Calculations on Heusler Rh2MnSn in Fm-3m, no. 225 with r2SCANh yield a Rh spin moment of 0.52 μ_B and a Mn spin moment of 4.15 μ_B.
Calculations on HoRh in Pm-3m, no. 221 with r2SCAN+D3 (remark: 4f moments left out) yield a Rh spin moment of 0.00 μ_B.